PBEsol predicts that Hf3SiSe8 (space group C2/m) has a density of 7.104 g/cm3, a mean nearest-neighbour distance of 2.547 Å, a length of lattice vector a of 11.64 Å, a lattice constant b of 7.492 Å, a c-axis lattice parameter of 6.410 Å and a lattice parameter β (conventional cell) of 91.16 °.
PBE predicts that TaNbO5 (space group Pm) (remark: doubtful) has an average electron effective mass of 0.72 m_e.
r2SCAN predicts that CsCl-type ruthenium monosilicide (space group Pm-3m) (-1.5% biaxial strain in the (110) plane) has an electronic DOS in a window of about ±0.2 eV centered on the Fermi energy of 0.103 states/eV per atom, an energy relative to the unstrained structure of 8.057 meV/atom and an average in-plane stress (tensile positive) of -7.239 GPa.
Tersoff (force field) predicts that GeSi2 (space group Cm) has a V/N of 20.8 Å3/atom.
LDA predicts that ordered KTa0.5Nb0.5O3 (space group R3m) has a V/N of 12.4 Å3/atom.
optB88-vdW predicts that Ge3SnTi2O9 (space group P4/mmm) has a reciprocal of the direction-averaged inverse hole effective mass of 1.393 m_e.
PET-OMAD-S (machine-learned potential) predicts that chalcopyrite CuBS2 (+1.2% biaxial strain in the (001) plane) has a V/N of 13.9 Å3/atom.
PBE gives a sheet of copper monotelluride (CuTe) (+1.5% biaxial strain in its plane) (remark: doubtful) an energy relative to the unstrained structure of 2.219 meV/atom.
LDA gives CaPb (space group P4/mmm) an electronic DOS in a window of about ±0.4 eV centered on the Fermi energy of 0.395 states/eV per atom.
PET-OMAD-S+D3(BJ) (machine-learned potential) gives Sc2InN3 (space group Immm) (-1% uniaxial strain along [010]) a V/N of 11.3 Å3/atom.
r2SCAN predicts that silicon carbide (SiC) (space group Pm) has an electronic DOS in a window of about ±0.2 eV centered on the Fermi energy of 0.174 states/eV per atom.
PBEsol predicts that YSc2GaN4 (space group I4/mmm) has a reciprocal of the direction-averaged inverse hole effective mass of 0.422 m_e, a Hill-averaged shear modulus G_H of 122.3 GPa, a Young's modulus (Voigt–Reuss–Hill average) of 303.4 GPa, a single-crystal elastic constant C11 of 332.1 GPa and a single-crystal elastic constant C12 of 88.89 GPa.